Formula & Space group & Case & Theory & Remark & Mean electron effective mass [electron masses] \\
\hline
orthorhombic K2Rb3AuO2Te & Pmm2 & - & DFT-r2SCAN & doubtful & 0.96 \\
monoclinic KCdFBr2 & P2_1/m & - & DFT-r2SCAN & - & 0.43 \\
tetragonal strontium lead telluride Sr3PbTe4 & P4/mmm & - & vdW-DF2 & - & 0.17 \\
triclinic Li3Hg2In3SeS7 & P1 & - & DFT-r2SCAN & - & 0.22 \\
hexagonal PbAt2 & P6_3mc & - & SCAN & - & 0.22 \\
Fr2GeAs2 & Ibam & - & HISS & - & 0.17 \\
tetragonal Rb2CaCl2I2 & I4/mmm & - & DFT-PBEsol & - & 0.33 \\
tetragonal Cs2GeCl5Br & I4mm & - & MS1 & - & 0.72 \\
tetragonal titanium iron platinum antimonide Ti2FePtSb2 & I-42d & - & r²SCAN+rVV10 & doubtful & 0.68 \\
NaLiMnI4 & I-4 & - & vdW-DF-C09 & doubtful & 5.90 \\
monoclinic lead cadmium tin telluride Pb3CdSnTe5 & Cm & - & vdW-DF2 & doubtful & 0.13 \\
orthorhombic WMoSeTe3 & Pmn2_1 & atomically thin sheet, 2-layer & SCAN & - & 0.49 \\
Sn2HfF8 & C2/m & - & HISS & doubtful & 1.05 \\
monoclinic In4Ga2SbP5 & C2 & - & DFT-PBEsol & - & 0.04 \\
Ba2SrCaO4 & P4/mmm & - & SCAN+rVV10 & - & 0.52 \\
rhombohedral hafnium tin platinum selenide HfSnPtSe6 & R3 & atomically thin sheet, 2-layer & r²SCAN+D3(BJ) & - & 1.44 \\